Computed values

compound	symmetry	method	result
cubic Cs₂TlMoF₆	#225	r2SCAN+U	shear modulus 13 GPa; Young's modulus 36 GPa
orthorhombic Cu₂SnTeS₂	#44	r²SCAN	average volume per atom 22.6 Å³ per atom
hexagonal ZrNbB₄	#191	PBEsol with the coupling to phonons	electronic heat capacity coefficient γel 4.27 mJ/(mol K²)
Y2Te2Se	P-3m1	HSE06+D3	formation enthalpy -1.74 eV atom⁻¹